DFT results

[r2SCAN+rVV10] ZnCdMg₂Se₄ [I4̄2m, No. 121]: minimum Zn–Se interatomic distance = 2.45 angstrom, minimum Mg–Se interatomic distance = 2.56 angstrom, minimum Cd–Se interatomic distance = 2.65 angstrom
[HSE06] TaLi₆KO₆ [R3̄m, No. 166]: computed minimum direct band gap = 6.34 eV, computed band gap with SOC = 6.11 eV, computed minimum direct band gap with spin-orbit coupling = 6.29 eV
[r2SCAN] GaZn₃La₂Ge₄ [P4̄m2, No. 115]: unscreened Drude ħω_p = 5.06 eV, lowest bare plasma energy over all polarisations = 1.85 eV, first (lowest) plasmon energy = 14.01 eV, plasmonic quality factor −ε1/ε2 at 633 nm = 0.01, solar energy absorption of an opaque layer = 36 %, visible light transmittance of a 10 nm film = 15 %
[r2SCAN+rVV10] La₄SrSe₅ [I4/mmm, No. 139]: La 5d PDOS per atom integrated over occupied states = 2.1, La 4f PDOS per atom integrated over occupied states = 0.2, occupied La 4f band centre relative to EF = -2.32 eV, Se 4p PDOS per atom integrated over occupied states = 4.6, occupied Se 4p band centre relative to EF = -4.36 eV